Computed values

Crystal & System & Theory & Remark & Result \\
\hline
aqueous-phase silicon–oxygen bond cleavage by HF with participation of H3O⁺ in hydrogen silsesquioxane modeled as the SiH(OSiH3)2–OSiH3 cluster & 3 additional explicit water molecules, 1 M preassociated etchant, associative pathway & ωB97M-V/SMD//B3LYP-D4 & this method missed its lab check & reactant-complex free energy at 25 °C, referenced to the free reactants 37.2 kJ mol⁻¹; free energy of activation from the separated reactants to the first transition state at 25 °C (Si–F bond formation with 3 hydrogen transfers) 75.0 kJ mol⁻¹; G_rel of the 1st intermediate (adduct, T = 25 °C, referenced to separated reactants) 49.6 kJ mol⁻¹; Gibbs free energy of the second intermediate (adduct) relative to the separated reactants at 25 °C 51.1 kJ mol⁻¹; free energy of the product complex with respect to the isolated reactants at 25 °C 22.4 kJ mol⁻¹ \\
neutral Cl atom interacting with a neutral Nb atom in vacuum & lowest electronic state found, unrestricted calculation & scalar-relativistic ωB97M-V & unlike r2SCAN's & net number of unpaired spins at a separation of 0.35 Å 2; net number of unpaired spins at a separation of 1.3 Å 2; net number of unpaired spins at a separation of 1.4 Å 2; net number of unpaired spins at a separation of 1.5 Å 2; net number of unpaired spins at a separation of 1.6 Å 2; net number of unpaired spins at a separation of 1.8 Å 2 \\
polar orthorhombic (Pca21) Hf0.5Zr0.5O2 with Mg on 6.25% of the cation sites and compensating vacancies on 3.12% of the O sites & (001) film at -2% biaxial strain, one quasi-random Hf15Zr15Mg2O62 cell, single domain, axis 1 the long one and 3 along the polarization as counted from fluorite & PBEsol & not checked against measurements & e33 piezoelectric coefficient 0.12 C m⁻²; e31 piezoelectric coefficient 0.61 C m⁻²; e32 piezoelectric coefficient -1.19 C m⁻²; e15 piezoelectric coefficient 0.31 C m⁻²; e24 piezoelectric coefficient 1.02 C m⁻² \\
a shorted capacitor of polar (Pca21) ZrO2 (111) between W-ended WN(0001) electrodes & 6 cation planes thick, NiAs-type WN strained to fit the film, abrupt single-domain model, polarization counted from cubic fluorite, at the interface that the polarization points toward & r²SCAN+rVV10 & not checked against measurements & interlayer spacing between the last cation layer of the film and the first electrode layer 2.79 Å; rumpling of the electrode's first atomic plane 0.18 Å; net Bader charge on the half of the electrode adjacent to the interface 0.15 e/nm²; average net Bader charge of the outermost O in the film -1.30 e; furthest extent of the film's oxygen beyond its last cation layer towards the electrode 1.21 Å \\
the gas-phase ion-pair formation e⁻ + B(OMe)3 → B(OMe)2⁺ + OCH3⁻ + e⁻ & - & ωB97M-V//ωB97X-D3(BJ) & not checked against measurements & 0 K thermochemical threshold energy 10.20 eV \\
rhodium (211) substrate carrying an adsorbed layer of atomic nitrogen & 1.07 nm² surface supercell & rev-vdW-DF2 & the surface itself rearranges; may be far too high, as forms that rebuild the surface were set aside & eΦ at an adsorbate coverage of 15.0 per nm² 5.98 eV; average net Bader charge on each adsorbate at 15.0 nm^-2 -0.69 e \\
reaction Ti(N(CH3)2)(NH3)(Cp)* → Ti(NH3)(Cp)* + N(CH3)2* on N/Ti-terminated TiN(100) & - & RPBE//rev-vdW-DF2 & a lower path, on which other bonds change too, may exist & forward barrier Ea,fwd, referenced to the adsorbed reactant 1.28 eV \\
La-doped wurtzite Al0.83Sc0.17N with La on 4.17% of cation sites & no applied stress, one SQS realization with cell contents Al38Sc8La2N48 & HSE06 & - & static dielectric constant perpendicular to c at fixed strain 9.31; static dielectric constant along c at fixed strain 11.61 \\
α-Al2O3 & iridium substitutional on aluminum (Ir_Al), N↑ − N↓ equivalent to 2 μB at q = +2 and 1 μB at q = +1 & HSE06 + one-dimensional multiphonon theory & from an extrapolated curve; such values missed their lab check badly, and real capture can be far faster & hole trapping cross-section at 300 K, direct multiphonon mechanism, trap charge +1 before capture 2.7e-19 cm²; hole trapping cross-section at 150 K, direct multiphonon mechanism, trap charge +1 before capture 3.7e-20 cm²; hole trapping cross-section at 450 K, direct multiphonon mechanism, trap charge +1 before capture 6.4e-19 cm²; Cp (300 K, direct multiphonon capture, defect charge q = +1 before capture) 2.1e-12 cm³/s; activation energy of the hole capture cross section near 300 K for charge state +1 0.06 eV \\
amorphous SiO2 with 4.1 OH per nm² & S atom (in a molecule with no bond to the surface; bonded to H and C; accepting 2 H bonds from O) of intact adsorbed HexSH, coverage 0.69 per nm² & HSE06 ΔSCF on r²SCAN+rVV10 geometries & its lab check passed, but had no case like this; one small patch, and a learned potential made the glass; the surface is metastable, as it has a lower form & S 2p3/2 XPS binding energy referred to the vacuum level of the surface before adsorption and calibrated to a single measured peak 169.20 eV \\
aqueous In–As oxidation reaction between H2O2 and the InCl2(H2O)–AsH2 molecular cluster model of InAs & with 3 extra water molecules treated explicitly, 1 mol L⁻¹ etchant, oxidation via a multistep mechanism & LC-ωPBE-D3(BJ)/SMD//B3LYP-D4 & this method missed its lab check; B3LYP-D4 and ωB97M-V disagree, so the saddle may be misplaced; the metal has fewer neighbors than in many solids, so may react far more easily than its film; the metal may hold too few waters; ωB97M-V's barriers on metals are below measured ones & free energy of activation ΔG_act (25 °C, max. rise from reactants or any prior minimum) 130.6 kJ mol⁻¹; base-10 logarithm of the per-bond Eyring rate in s⁻¹ at 25 °C and an etchant concentration of 1 mol L⁻¹ -10.1 \\
2-atom W cluster on the bare m-HfO2(-111) surface & lowest total energy among the structures sampled, no cluster-surface reaction & r²SCAN+rVV10 & this method missed its lab check; rests on an intact structure that is metastable against reacting with the surface & energy per atom to break the cluster up completely into isolated adatoms on the surface 1.57 eV; E_(N−1) + E1 − EN (adsorbed clusters and isolated adatom) 3.14 eV; E/atom above the bulk metal 4.51 eV; average energy per atom needed to remove all atoms of the cluster from the surface to vacuum as free atoms 3.84 eV \\